Calculated properties

When the band of the antisymmetric C-H stretch of CH3 bonded to N (the lower in wavenumber of 2 such; 3 modes per cell) at the reacting site before the step O-H* + O-Hf(NEtMe)3* → (O)2Hf(NEtMe)2* + HNEtMe (earlier: Hf(NEtMe)4 binds at O-H and loses NEtMe as HNEtMe) on amorphous SiO2 surface carrying 4.1 × 10¹⁴ OH/cm² (in-plane cell area of 1.5 nm²) is calculated with rev-vdW-DF2 (remark: one small patch, and a learned potential made the glass), the mean internuclear distance r of the bonds taking part in the stretch is 1.109 angstrom.